Simulation summary

r2SCAN gives an In atom (neighbours O at 2.10, 2.12, 2.12, 2.26 and 2.32 Å; nearest metal In at 3.17 Å; 2.23 Å from the defect) with the most spin in its sphere at an O vacancy (charge +1; the missing O was bonded to 4 In; nearest metals In at 2.2 Å, In at 2.2 Å, In at 2.3 Å, In at 2.7 Å and In at 3.8 Å) in amorphous In-Ga-Zn-O (In:Ga:Zn = 4:1:1) (remark: a learned potential made the glass; it may ionize in a larger cell; this form is never the stable one in HSE06) an atomic s spin population ρs in the PAW sphere of 0.052 electrons, a p component of the local spin magnetization in the PAW sphere of 0.030 electrons and a d contribution to the atomic spin moment inside the PAW sphere of 0.006 electrons.
HSE06 on r²SCAN+rVV10 geometries predicts that P42/nmc tetragonal ZrO2, Zn on 3.12% of cation sites, compensating O vacancies on 1.56% of O sites (zero external stress, random alloy modelled by one Zr31ZnO63 SQS) (remark: not checked against measurements) has a ΔE_HOMO relative to the polar Pca2_1 phase, aligned at the anions of -0.19 eV and a conduction band edge relative to that of the polar Pca21 phase, with levels aligned at the anions of 0.33 eV.
RPBE//rev-vdW-DF2 gives the reaction NbCl* + H* → Nb* + HCl* on Si-terminated NbSi2(10-12) (remark: this method puts whole depositions too far uphill; the surface itself rearranges) a ΔrE for separately adsorbed species of 2.38 eV.
HSE06 on r²SCAN geometries gives a Zn atom (bonded to 4 O at 1.91 to 2.05 Å) in amorphous InGaZnO4 quenched at 3 K/ps (pristine structure from quench run 2) (remark: such values missed their lab check; a learned potential made the glass) a ⁶⁷Zn NQCC (C_Q) of -18.8 MHz.
rev-vdW-DF2 predicts that the (1 1 1) facet of CuAl2 (I4/mcm) (outer planes as cut: Al2/Al/Cu2/Al at depths of 0.0/0.6/0.8/1.0 Å, axes: 6.0 × 6.0 × 4.9 Å) (remark: not checked against measurements) has a work function Φ of 4.40 eV.
rev-vdW-DF2 gives the reaction HMe-amd* → Me-amd* + H* on Al/Ir-terminated IrAl(110) (HMe-amd: N,N'-dimethylacetamidine, Me-amd: N,N'-dimethylacetamidinate) (remark: not checked against measurements) a ΔrE for separately adsorbed species of -0.47 eV.
r²SCAN with half a core hole predicts that an O atom (neighbours In at 2.05 Å (which has 5 O), In at 2.08 Å (5 O), In at 2.20 Å (6 O); 2.98 Å from the defect) at an O vacancy (charge +2; the missing O was bonded to 1 In, 1 Ga and 2 Zn; nearest metals Zn at 2.0 Å, Zn at 2.3 Å, In at 2.6 Å, Ga at 2.6 Å and In at 3.3 Å) in amorphous In-Ga-Zn-O (In:Ga:Zn = 3:1:2) (broadening of 1 eV, energy axis shifted so the ZnO peak matches experiment) (remark: not checked against measurements; a learned potential made the glass) has an O K-edge absorption intensity at the top of peak 1 of 5 (as a cross section) of 0.84 Mb, an O K-edge XAS peak cross-section (peak 2 of 5) of 0.88 Mb, a σ_abs at the 3rd of 5 O K-edge peaks of 0.69 Mb, a maximum cross-section of the 4th of 5 peaks in the O K-edge absorption spectrum of 0.76 Mb and a maximum cross-section of the 5th of 5 peaks in the O K-edge absorption spectrum of 0.48 Mb.
CCSD(T)//PBE0-D3(BJ) gives the gas-phase reaction MoCl5(NCMe) → MoCl5 + MeCN (NCMe: acetonitrile) an enthalpy of bond dissociation at 298 K of 60.8 kJ mol⁻¹.
ωB97M-V//ωB97X-D3(BJ) gives the reaction PFCl2(g) + e⁻ → PCl2⁺(g) + F⁻(g) + e⁻ (remark: not checked against measurements) a thermochemical reaction threshold ΔE(0 K) of 10.22 eV.
PBE0-D3(BJ)//ωB97X-D3(BJ) gives the gas-phase dissociative electron attachment e⁻ + Fe(CO)3(NMe3) → Fe(CO)3⁻ + NMe3 (remark: not checked against measurements; a ground state's spin is unsure) a thermochemical reaction threshold ΔE(0 K) of -0.21 eV.
r²SCAN+rVV10 gives the reaction B-N + NH3 → B-NH2 + H-N of one molecule with one B-N bond in amorphous Si28B24N54C8H10 cell representing SiBCN with 8 at.% H (at one 1.46 Å bond picked for a low transition state, with the attacked B bonded to 1 N and 2 C, and the leaving N to 1 B and 2 Si at angles of 98° and 130° to the bond, at the transition state) (remark: the glass is a bond-switching model; the attacked bond doesn't fully break) an imaginary vibrational frequency with the remaining glass atoms frozen of 1400 1/cm, an interatomic distance from the attacked B center to the leaving-group N of 1.62 Å, a B–N distance (attacked atom to the molecule's N) of 1.57 Å, a distance between the attacking molecule's nitrogen and the transferring hydrogen of 1.39 Å and an internuclear distance r from the migrating H to the leaving-group N of 1.23 Å.
r2SCAN gives an O atom (neighbours Ga at 1.85 Å (which has 4 O), Ga at 1.87 Å (4 O), Ga at 1.88 Å (3 O); 3.3 Å from the defect) at an O vacancy holding one H (charge 0; as H on metal; the missing O was bonded to 3 Ga; nearest metals Ga at 1.7 Å, Ga at 1.7 Å, Ga at 2.0 Å, Ga at 3.3 Å and Zn at 3.4 Å) in Ga-Zn-O in the amorphous phase (Ga:Zn at. ratio 2:1) (remark: a learned potential made the glass; this form is never the stable one in HSE06) an atomic s spin population ρs in the PAW sphere of 0.005 electrons and a p component of the local spin magnetization in the PAW sphere of 0.025 electrons.
r²SCAN+rVV10 predicts that polar orthorhombic (Pca21) HfO2 with Y on 6.25% of the cation sites and F on 3.12% of the anion sites (stress-free, one quasi-random Hf30Y2O62F2 cell, single domain, axis 1 the long one and 3 along the polarization as counted from fluorite) (remark: not checked against measurements) has an elastic stiffness constant C11 of 393 GPa, an elastic stiffness constant C22 of 404 GPa, an elastic stiffness constant C33 of 395 GPa, an elastic stiffness constant C23 of 133 GPa, an elastic stiffness constant C13 of 116 GPa and an elastic stiffness constant C12 of 153 GPa.
LAK on r²SCAN geometries gives an O atom (bonded to 3 In and 1 Ga; 2.02 Å from the defect) at interstitial H (charge -1; as a hydroxyl; nearest metals Ga at 2.3 Å, In at 2.6 Å, Ga at 2.7 Å, In at 3.0 Å and Ga at 3.5 Å) in In-Ga-O in the amorphous phase (In:Ga at. ratio 2:1) (remark: such values missed their lab check; a learned potential made the glass; it may ionize in a larger cell; metals trap two of the electrons, and in HSE06 such forms are almost never as stable as charge +1; includes a lasting rearrangement of the glass) a nuclear quadrupole coupling constant C_Q of ¹⁷O of -3.95 MHz.
r²SCAN+rVV10//rev-vdW-DF2 predicts that the bond scission of adsorbed SiHF2 that gives SiHF* and F* on molybdenum (321) (remark: the same calculation in rev-vdW-DF2 missed its lab check) has an activation energy (Ea) relative to the adsorbed reactant state of 0.39 eV.
r²SCAN + defect scattering theory predicts that NiSi2 (Fm-3m) (remark: not checked against measurements; this defect holds the excess only above a site fraction of about 8e-03 at 400 °C; the real crystal may never be dilute in its defects) has a Δρ0 per at.% excess Ni, Ni_Si antisite-compensated, dilute limit of 14.3 μΩ·cm.
HSE06 on r²SCAN geometries (VASP) predicts that Si on B's site at the coherent twin boundary on (111) in BAs (F-43m) (twinned by rotation, not reflection, net charge +1) (remark: not checked against measurements; uncertain by about 0.005 eV from the potential step across the fault) has a dopant segregation energy at the site closest to the fault plane, taken from the side of the polar fault with the lower dopant energy, negative values meaning segregation is favored of -0.050 eV.
optB88-vdW//r²SCAN+rVV10 gives bis(ethylcyclopentadienyl)ruthenium adsorbed on a full inhibitor layer of 1-hexyne (bound by BuCCH → C6H9* + ½ H2; 5.6 per nm²) on clean TiN(100) (surface cell area 1.78 nm²) (remark: not checked against measurements) a non-dissociative adsorption energy (negative if bound) of -0.72 eV.
B2GP-PLYP-D3(BJ)//ωB97X-D3(BJ) predicts that the gas-phase dissociation SiCl(OH)2 → Si(OH)2 + Cl (remark: not checked against measurements) has a bond cleavage energy at 0 K of 2.71 eV.
ωB97X-D3(BJ) predicts that gaseous GaMeBr2⁻ (doublet, anion of: dibromo(methyl)gallium) has a stockholder (Hirshfeld) charge on Ga of 0.09 e, a Hirshfeld charge on the CH₃ ligand of -0.28 e, a Hirshfeld charge q(Br) per atom of -0.41 e, a Hirshfeld spin population on the Ga atom of 0.68, a Hirshfeld spin population on CH₃ of 0.14 and a Hirshfeld spin population on each Br atom of 0.09.
transition-state theory on r²SCAN+rVV10 gives the etch step (*Ge)(*GeH)(*Si)Si(OH) + HF(g) + H2O(g) → (*Ge)(*GeH)SiF(OH) + *SiH + H2O(g) (HF breaking the Si-Si back bond, with H2O as the proton's relay) on Si0.5Ge0.5(100) fully covered by OH–Si–Ge–H dimers, with the adsorbates on alternating sides of the row (reacting Si initially bonded to O (1.66 Å), Si (2.36 Å), Ge (2.40 Å) and Ge (2.47 Å), breaking the 2.36 Å bond, cell area 1.22 nm²) (remark: this method missed its lab check on barriers; one random arrangement of the alloy; other bonds change too) a log10(k/s⁻¹) for barrier crossing from the adsorbed state at 25 °C of -11.6, a log10(k/s⁻¹) for barrier crossing from the adsorbed state at 250 °C of -1.5 and a log10(k/s⁻¹) for barrier crossing from the adsorbed state at 600 °C of 4.0.
ωB97X-D3(BJ) predicts that the reactant complex (RC) for WCl5 + C6H5OH → W(OC6H5)Cl4 + HCl in the gas phase (doublet; second reactant: a molecular model of a phenolic hydroxyl; surface modeled: an oxidised carbon mask, or a resist) has a tungsten–chlorine distance for the bond that the reaction cleaves of 2.31 Å, a Mayer bond order of the reaction's scissile W–Cl bond of 1.04, a hydrogen–oxygen distance for the bond that the reaction cleaves of 0.97 Å, a Mayer bond order of the reaction's scissile H–O bond of 0.92, a W–O separation for the bond created by the reaction of 2.28 Å and a Mayer bond order of the W–O bond formed in the reaction of 0.32.
r2SCAN gives a free-standing 1.71 nm thick (0001) film of Ru (P63/mmc) (8 ML, T = 300 K, I ∥ [11-20], atomic-sphere projection) a fraction of the ballistic conductance carried by layer 1 from the top of 16.3 %, a fraction of the ballistic conductance carried by layer 2 from the top of 10.9 %, a fraction of the ballistic conductance carried by layer 3 from the top of 11.2 % and a fraction of the ballistic conductance carried by layer 4 from the top of 11.5 %.
LAK on r²SCAN geometries gives an In atom (bonded to 6 O at 2.02 to 2.64 Å) in amorphous In-Ga-Zn-O (In:Ga:Zn = 1:1:2) (pristine structure from quench run 5) (remark: such values missed their lab check, which had only other elements; a learned potential made the glass) a ¹¹⁵In nuclear quadrupole coupling constant (C_Q) of -288 MHz.